Computed values

We ran r2SCAN on a Zn atom (with a share of the trapped electrons; neighbours O at 2.02, 2.04 and 2.13 Å; nearest metal In at 2.61 Å; 1.7 Å from the defect) at an O vacancy holding one H (charge -1; as H on metal; the missing O was bonded to 3 In and 1 Zn; nearest metals Zn at 1.7 Å, In at 2.0 Å, In at 2.3 Å, In at 2.3 Å and Zn at 3.0 Å) in amorphous form of InGaZnO<sub>4</sub> (remark: a learned potential made the glass; it may ionize in a larger cell; metals trap two of the electrons, and in HSE06 such forms are almost never as stable as charge +1) and found that its defect-induced increase in the s-electron population of the atom's sphere is 0.08.

When CaCu<sub>2</sub>P<sub>2</sub> [I4/mmm] (r2SCAN structure) is calculated with HSE06 + Boltzmann transport with a constant relaxation time (remark: the same calculation in r2SCAN missed its lab check on Hall coefficients for a constant mean free path; the mean Hall coefficient's sign depends on the scattering that is assumed), the ordinary low-field Hall coefficient R<sub>H</sub> for B ∥ a at 295 K (negative for electrons) is 26.8 ×10⁻¹⁰ m³/C, the 295 K low-field ordinary Hall coefficient (B along c, electrons negative, holes positive) is -11.3 ×10⁻¹⁰ m³/C and the orientation-averaged normal Hall coefficient at 295 K (low field, negative for n-type conduction) is 14.1 ×10⁻¹⁰ m³/C.

We ran RPBE on rescaled PBEsol geometries on an unsupported (111) film with a thickness of 2.94 nm, made of Pt (platinum) [Fm-3m] (13 atomic layers) (remark: not checked against measurements) and found that its energy ΔE above the bulk crystalline phase (T = 0 K) is 0.085 eV/atom and its excess energy normalized by the nominal surface area at 0 K is 1.28 J/m².

We ran r2SCAN with semicore states on an O atom (bonded to 3 In at 2.08 to 2.13 Å) in non-crystalline In–Ga–Zn oxide with [In]:[Ga]:[Zn] = 2:2:1 (defect-free, quenched sample 1) (remark: such values missed their lab check; a learned potential made the glass) and found that its C_Q (e²qQ/h) of ¹⁷O is 5.21 MHz.

When SiHI<sub>2</sub>(a) → SiI<sub>2</sub>(a) + H(a) on the Si-terminated (112) face of the tetragonal polymorph of MoSi<sub>2</sub> is calculated with harmonic transition-state theory on r2SCAN+rVV10//rev-vdW-DF2 (remark: the same calculation in rev-vdW-DF2 missed its lab check on barriers), the log10 of the forward rate constant in s⁻¹ at 200 °C is 6.1, the log10 of the forward rate constant in s⁻¹ at 300 °C is 7.2 and the log10 of the forward rate constant in s⁻¹ at 400 °C is 8.0.

When the splitting of Ta(CH<sub>2</sub>)(CH<sub>3</sub>)* into Ta(CH<sub>3</sub>)* and CH<sub>2</sub>* on the Al<sub>3</sub>Ta(110) surface with aluminum as the outermost layer is calculated with rev-vdW-DF2 (remark: the saddle has no imaginary mode on a rigid slab), the breaking Ta-C bond distance at the TS is 3.08 angstrom, the net QTAIM charge on the adsorbate in the transition state is -1.93 e and the ZPE correction to the forward barrier is -0.01 eV.

When interstitial N in Nb [Im-3m] (in the lowest form on its migration path) is calculated with PBEsol (remark: this method missed its lab check), the lowest principal value of the force dipole tensor (positive when it dilates the crystal) is 6.0 eV, the median of the three elastic dipole tensor eigenvalues (positive when the crystal tends to expand) is 6.0 eV and the elastic dipole tensor, max. principal value (> 0 for expansion) is 14.4 eV.

When the reaction AlH3Cl* + Cu* → AlH2Cl* + CuH* on Cu(111) is calculated with optB88-vdW//rev-vdW-DF2 (remark: the same calculation in rev-vdW-DF2 missed its lab check; the saddle is only one stage's, and another may be higher; DFT didn't follow the whole path), the E<sub>a</sub> relative to separately adsorbed reactants is 0.29 eV.

When the reaction [C5H13O2Si]* + Ru(EtCp)2 → EtCp* + [C5H13O2Si]Ru(EtCp)* (Ru(EtCp)2 = bis(ethylcyclopentadienyl)ruthenium) at a full inhibitor layer of trimethoxy(propyl)silane (bound by Si(nPr)(OMe)3 + H* → SiC5H13O2* + CH4O; 2.5 per nm²) on OH-terminated amorphous HfO<sub>2</sub> (6.7 OH nm⁻²) (1.19 nm² cell, gas at 10 Pa) is calculated with transition-state theory on optB88-vdW//r2SCAN+rVV10 (remark: not checked against measurements; from a constrained structure, not a true saddle; one patch of a glass that a learned potential made; the final products' energy is unknown; with estimated vibrations), the log10 of the net rate per site in s⁻¹ at 150 °C, for this reaction in the absence of competing ones is -51.0, the log10 of the net rate per site in s⁻¹ at 250 °C, for this reaction in the absence of competing ones is -41.6 and the log10 of the net rate per site in s⁻¹ at 350 °C, for this reaction in the absence of competing ones is -35.2.

We ran ωB97M-V/SMD//B3LYP-D4 on the Si(NH<sub>2</sub>)<sub>2</sub>(OH)-NHSiH<sub>3</sub> + NH<sub>4</sub>⁺/HF<sub>2</sub>⁻ reaction in water (Si–N cleavage, silicon nitride cluster model) (3 further explicit waters, etchant at 1 mol/L, its parts already together, associative path) (remark: this method missed its lab check; probably overstates the barrier, as another protonated group would leave first; ωB97M-V's Si-N barriers are far below those from measured etch rates) and found that its gas-phase electronic term ΔE‡_gas of the Gibbs energy of activation at 25 °C is 102.0 kJ/mol, its solvation contribution to the Gibbs free energy of activation (implicit solvent, 25 °C) is -51.4 kJ/mol, its zero-point vibrational energy (ZPVE) contribution to the Gibbs energy of activation at 25 °C is -6.0 kJ/mol, its thermal enthalpy part of the Gibbs energy barrier at 25 °C is 0.1 kJ/mol and its entropic barrier −TΔS‡ at 25 °C is -3.6 kJ/mol.

We ran optB88-vdW//rev-vdW-DF2 on the reaction Ir(EtCp)(cod)* → Ir(EtCp)* + cod* on Ir(111) precovered with 7.4 O per nm² (1.61 nm² cell, cod: 1,5-cyclooctadiene) (remark: the same calculation in rev-vdW-DF2 missed its lab check on clean surfaces' barriers; DFT didn't follow the whole path; it binds differently on the clean surface; the clean surface's value is doubtful) and found that its transition-state energy relative to that on the clean surface, both referenced to the gas phase is -0.08 eV.

We ran PBEsol on r2SCAN geometries on an O vacancy (3.8 Å into the amorphous Al2O3 from the electrode's outer plane; nearest its centre are Al at 2.1 Å, O at 2.4 Å and O at 2.4 Å) in a stack of TiN(001)/a-Al<sub>2</sub>O<sub>3</sub>/TiN(001) stack with 5.2 extra O atoms per nm² (remark: atoms' shifts narrowly missed their lab check; one small model of the interface; the stack has a lower, rebuilt form) and found that its Al 2p ΔBE due to the defect (initial state, single atom, r = 2.1 Å from the defect centre) is 0.37 eV, its initial-state ΔBE(O 1s) due to the defect (single atom, lower ΔBE of 2 site types 2.4 Å from defect center) is 0.10 eV, its defect-induced initial-state O 1s binding-energy shift for one atom 2.4 Å from the defect center (higher-valued of 2 site types at that distance) is 0.80 eV, its O 1s ΔBE due to the defect (initial state, single atom, r = 2.6 Å from the defect centre) is 0.51 eV, its initial-state ΔBE(O 1s) due to the defect (single atom, lower ΔBE of 2 site types 2.7 Å from defect center) is 0.06 eV and its defect-induced initial-state O 1s binding-energy shift for one atom 2.7 Å from the defect center (higher-valued of 2 site types at that distance) is 0.41 eV.

When an adlayer of atomic C on Al-terminated γ-TiAl(110) (1.37 nm² cell) is calculated with r2SCAN+rVV10//rev-vdW-DF2 (remark: not checked against measurements; a forced packing, past saturation; the slab's lower magnetic state isn't used), the E<sub>f</sub> per adsorbate at 12.4 nm⁻² (average, referenced to CH<sub>4</sub>(g) and H<sub>2</sub>(g)) is 2.18 eV.

We ran HSE06 on r2SCAN geometries on an O atom (bonded to 2 Ga and 1 Zn; 3.61 Å from the defect) at an O vacancy (charge +2; the missing O was bonded to 2 Ga and 1 Zn; nearest metals Ga at 2.0 Å, Zn at 2.4 Å, Ga at 2.9 Å, Ga at 3.0 Å and Ga at 3.1 Å) in a-GaZnO (Ga:Zn = 5:1) (remark: such values missed their lab check; a learned potential made the glass; includes a lasting rearrangement of the glass) and found that its C_Q (e²qQ/h) of ¹⁷O is 5.51 MHz.

We ran scalar-relativistic PBE0 on a pair of neutral Ne and Zr atoms in vacuum (lowest electronic state found, relative to the separate atoms) (remark: not checked against measurements) and found that its V(r = 0.2 Å) is 7643.7 eV, its V(r = 0.25 Å) is 4784.2 eV, its V(r = 0.3 Å) is 3125.0 eV, its V(r = 0.35 Å) is 2128.1 eV, its V(r = 0.4 Å) is 1508.1 eV and its V(r = 0.45 Å) is 1105.6 eV.

We ran r2SCAN on Al-doped m-ZrO<sub>2</sub> (P21/c), 6.25 cat% Al, with 1.56% compensating O vacancies (clamped to the polar phase's (111) plane at +2% biaxial strain, in its own lowest orientation, one quasi-random Zr30Al2O63 cell) (remark: not checked against measurements) and found that its short lattice constant of the pseudocubic cell is 4.987 angstrom, its intermediate pseudo-cubic cell parameter is 5.148 angstrom and its length of the longest pseudocubic cell edge is 5.305 angstrom.

We ran r2SCAN+rVV10 on atomic F adsorbed on bare Ni(111) (coverage 1.20 per nm²) and found that its d<sub>min</sub>(F_ads-Ni_surf) is 2.01 angstrom.

When a pair of neutral S and Cl atoms in vacuum (lowest electronic state found, head-on collision, by centre-of-mass energy) is calculated with scalar-relativistic LDA (remark: not checked against measurements), the distance of closest approach r<sub>0</sub> at E = 1000 eV is 0.4328 angstrom and the distance of closest approach r<sub>0</sub> at E = 3000 eV is 0.2698 angstrom.

We ran HISS + transition-state theory with r2SCAN prefactors on amorphous indium gallium zinc oxide (In:Ga:Zn = 1:4:1 in atomic ratio) with interstitial hydrogen (174-atom sample no. 1) (remark: a learned potential made the glass; the activation energy is too high, to judge by measurements) and found that its defect diffusivity at 100 °C in charge state +1, as log10(D in cm²/s) is -19.8, its defect diffusivity at 200 °C in charge state +1, as log10(D in cm²/s) is -15.7, its defect diffusivity at 300 °C in charge state +1, as log10(D in cm²/s) is -13.1 and its defect diffusivity at 400 °C in charge state +1, as log10(D in cm²/s) is -11.4.

When brittle cleavage along a (111) sheet of Os solutes occupying Al lattice sites in Al (aluminium) [Fm-3m] (3.63 Os per nm² or 1 per 4 primitive cells of the plane, neutral cell, cut between atomic planes 2.30 Å apart) is calculated with RPBE on rescaled r2SCAN geometries (remark: the same calculation in r2SCAN missed its lab check), the change in relaxed ideal work of fracture per Os atom (energy at the new surface minus that in the bulk, negative if embrittling) is 0.46 eV and the relative change in relaxed cleavage energy compared with the pristine crystal is 17.1 %.

When an O vacancy near the interface of amorphous HfO2 on amorphous SiO2 (5.4 Å into the amorphous SiO2 from interface 1, total charge 0, reaction: Si-Si + H2 → Si-H + H-Si) is calculated with HISS (remark: one path at one site in one model; the products have a lower arrangement; not checked against measurements), the reverse reaction barrier is 1.91 eV and the reaction energy, ΔE is 1.60 eV.

When a single layer of In<sub>2</sub>S<sub>3</sub> adopting an α-In<sub>2</sub>Se<sub>3</sub>-type lattice (at +2% biaxial strain, uniform polarization reversal at fixed lattice) is calculated with r2SCAN (remark: not checked against measurements), the switching barrier is 74.84 meV per 5-atom cell.

We ran LAK + Boltzmann transport with a constant mean free path on SrPd<sub>2</sub>Bi<sub>2</sub> [P2<sub>1</sub>/m] (r2SCAN structure, axes b < a < c) (remark: not checked against measurements; without dispersion, so weakly bound layers or chains may lie too far apart) and found that its transverse Lorentz-force magnetoresistance Δρ/ρ (mean over three axes, B × MFP = 100 T nm) is 3.5 %, its transverse Lorentz-force magnetoresistance Δρ/ρ (mean over three axes, B × MFP = 1000 T nm) is 68 %, its longitudinal orbital magnetoresistance Δρ/ρ at Bℓ = 100 T nm, averaged over three axes is 1.8 % and its longitudinal orbital magnetoresistance Δρ/ρ at Bℓ = 1000 T nm, averaged over three axes is 23 %.

We ran ωB97M-V//ωB97X-D3(BJ) on the gas-phase oxidative addition Ru(dmbd)(CO)2 + SiH2Cl2 → Ru(SiH2Cl)(dmbd)Cl(CO)2 (dmbd: 2,3-dimethylbutadiene) (remark: this method missed its lab check on activation energies; part of the path wasn't followed, so the barrier may be higher) and found that its Δ‡H at 298 K (singlet PES, referenced to separated reactants) is -9.6 kJ/mol.